DFT results

- CaCuO₂ (Cmmm): r²SCAN+U+rVV10 density 4.85 g/cm³, energy above competing phases 55 meV/atom
- Pb₃Zn₂S₄ (R3̄m): r²SCAN+rVV10 density 6.86 g/cm³, energy above competing phases 255 meV/atom, cohesive energy 3.25 eV/atom, states at Fermi level 0.13 per eV per atom